According to r²SCAN on r²SCAN+rVV10 geometries, a surface W atom (bonded to H and 10 W; level with the adsorbate-free surface's top heavy atom; one of 2 alike) beside the adsorbed product of the step H2O → OH* + H* (H2O dissociates at a bond to H) on clean W(110) surface (θ = 0.88 nm⁻²) (remark: the product may have lower forms) has a W Bader charge (ground state) of 0.12 e, an atoms-in-molecules (AIM) charge on W with the core vacancy present and its charge counted of -0.46 e and a range of initial-state W 4f7/2 core-level shifts among like atoms (max − min) of 0.12 eV.